First-principles data

GGA-PBEsol predicts that beta-YbBO3 has an energy to promote an f electron to empty band states (Hubbard-I limit) of 8.1 eV.
GGA-PBEsol gives cubic perovskite CsYbF3 an energy to promote an f electron to empty band states (Hubbard-I limit) of 3.2 eV.
GGA-PBEsol predicts that Eu2PdTl in P4/mmm has an energy to promote an f electron to empty band states (Hubbard-I limit) of 0.6 eV.
GGA-PBEsol predicts that U3Cu4Ge4 in Immm has an energy to promote an f electron to empty band states (Hubbard-I limit) of 3.3 eV.
GGA-PBEsol predicts that double perovskite Ba2EuBiO6 in C2/m has an energy to promote an f electron to empty band states (Hubbard-I limit) of 6.3 eV.
GGA-PBEsol predicts that Yb2Si2O7 in C2/m has an energy to promote an f electron to empty band states (Hubbard-I limit) of 8.1 eV.
GGA-PBEsol predicts that SmMgSn2 in P4/mmm has an energy to promote an f electron to empty band states (Hubbard-I limit) of 5.7 eV.
GGA-PBEsol predicts that EuOCl in R-3m has an energy to promote an f electron to empty band states (Hubbard-I limit) of 8.1 eV.
GGA-PBEsol predicts that EuZnSi in P6_3/mmc has an energy to promote an f electron to empty band states (Hubbard-I limit) of 0.2 eV.
GGA-PBEsol predicts that TmAg4Zn in Cmc2_1 has an energy to promote an f electron to empty band states (Hubbard-I limit) of 5.5 eV.
GGA-PBEsol predicts that NpSe3 in Pm-3n has an energy to promote an f electron to empty band states (Hubbard-I limit) of 0.5 eV.
GGA-PBEsol gives KYb(CO3)2 in R-3 an energy to promote an f electron to empty band states (Hubbard-I limit) of 8.1 eV.
GGA-PBEsol predicts that SmPd2Sb2 in P4/nmm has an energy to promote an f electron to empty band states (Hubbard-I limit) of 6.4 eV.
GGA-PBEsol gives CeNiBC in P4/nmm an energy to promote an f electron to empty band states (Hubbard-I limit) of 0.5 eV.
GGA-PBEsol predicts that CePt5Al2 in I4/mmm has an energy to promote an f electron to empty band states (Hubbard-I limit) of 1.2 eV.
GGA-PBEsol predicts that NaEuO2 in I4_1/amd has an energy to promote an f electron to empty band states (Hubbard-I limit) of 7.7 eV.
GGA-PBEsol predicts that KYbV2O7 in C2 has an energy to promote an f electron to empty band states (Hubbard-I limit) of 6.7 eV.
GGA-PBEsol gives CeNi2Ge2 in I4/mmm an energy to promote an f electron to empty band states (Hubbard-I limit) of 1.4 eV.
GGA-PBEsol predicts that zircon-type YbAsO4 has an energy to promote an f electron to empty band states (Hubbard-I limit) of 8.3 eV.
GGA-PBEsol gives LiGd2Os in Fm-3m an energy to promote an f electron to empty band states (Hubbard-I limit) of 7.2 eV.
GGA-PBEsol predicts that EuZnIO6 in P312 has an energy to promote an f electron to empty band states (Hubbard-I limit) of 7.9 eV.
GGA-PBEsol gives Sm2Mo2C3 in C2/m an energy to promote an f electron to empty band states (Hubbard-I limit) of 4.9 eV.
GGA-PBEsol gives EuSO4 in Pnma an energy to promote an f electron to empty band states (Hubbard-I limit) of 3.9 eV.
GGA-PBEsol gives EuMg2NbN4 in Fmm2 an energy to promote an f electron to empty band states (Hubbard-I limit) of 7.5 eV.